Formula; Space group; Theory; Result
CdSiN2; No. 26; HSE06 hybrid DFT; net moment 0.00 μB/atom
Ta2ZnC; No. 194; r2SCAN meta-GGA; "density 12.82 g/cm³; cohesive energy 6.70 eV/atom; states at Fermi level 0.231 per eV per atom"